Q: What does LC-ωPBE-D3(BJ)/SMD//B3LYP-D4 give for the oxidation of the Ge–H bond in the Ge cluster model GeH(GeH3)2-H by Br2 in aqueous solution (3 further explicit waters, etchant at 1 mol/L) (remark: this method missed its lab check)?
A: The G(reactant complex) − G(separated reactants) at 25 °C is 56.7 kJ/mol and the G(product complex) − G(separated reactants) at 25 °C is -208.8 kJ/mol.

Q: What does PBE0-D3(BJ)/SMD//B3LYP-D4 give for the aqueous cleavage of the Sn-O bond of Sn(OH)3-OSi(OH)3 (a cluster model of a silicate of Sn) by water (3 further explicit waters, in pure water, hydrolysis) (remark: this method missed its lab check; includes the metal's uptake of water; the metal may hold too few waters; forms with a further bridge, which can be much lower, were left out)?
A: The G(reactant complex) − G(separated reactants) at 25 °C is -36.3 kJ/mol and the G(product complex) − G(separated reactants) at 25 °C is -18.9 kJ/mol.

Q: What does DLPNO-CCSD(T)/CBS//B3LYP-D4 plus ωB97M-V/SMD solvation give for the cleavage of the Ge–Si bond by aqueous F⁻ in the GeF3-SiH3 cluster model of SiGe (1 M etchant, 3 more waters treated explicitly, associative channel) (remark: this method missed its lab check)?
A: The G(reactant complex) − G(separated reactants) at 25 °C is 42.9 kJ/mol, the ΔG of the first intermediate (adduct) vs. separated reactants at 25 °C is -4.3 kJ/mol, the G(TS2) − ΣG(isolated reactants) for the Ge–O bond-forming step at 25 °C is 13.3 kJ/mol, the second-intermediate free energy referenced to the free reactants (adduct, 25 °C) is 17.8 kJ/mol, the ΔG of TS3 vs. separated reactants (Ge-Si bond breaking, 2 H transfers, 25 °C) is 172.9 kJ/mol and the G(product complex) − G(separated reactants) at 25 °C is -26.3 kJ/mol.

Task: estimate the r2SCAN-D4/SMD//B3LYP-D4 result for the wet-etch step in which aqueous HF2⁻ breaks the Si(OH)-Si dimer backbond of the H-capped Si9 cage cut from Si(100) (1 M etchant, 3 more waters treated explicitly, associative channel) (remark: this method missed its lab check).
Answer: G(reactant complex) − G(separated reactants) at 25 °C 14.3 kJ/mol, relative Gibbs free energy of TS1 (Si-F bond forming and 2 H transfers, 25 °C, separated reactants set to zero) 40.9 kJ/mol, ΔG of the first intermediate (adduct) vs. separated reactants at 25 °C 31.1 kJ/mol, free energy of the second transition state (Si–Si bond breaking) with respect to the isolated reactants at 25 °C 56.8 kJ/mol, ΔG(IM2) relative to isolated reactants (bond cleaved, new group on central atom, T = 25 °C) 46.0 kJ/mol and Gibbs energy ΔG of transition state 3 (involving 3 hydrogen transfers) at 25 °C referenced to the reactants at infinite separation 40.3 kJ/mol